DFT results

crystal, symmetry, case, functional, density of states at the Fermi level [states/eV per atom]
AuCdPb8, C222, -, AM05, 0.447
SrAg5, P6/mmm, -, rSCAN, 0.406
cubic SrNbO₃, "Pm-3m, #221", -, PBE, 0.236
NbS₂, -, isolated sheet, PBE, 0.947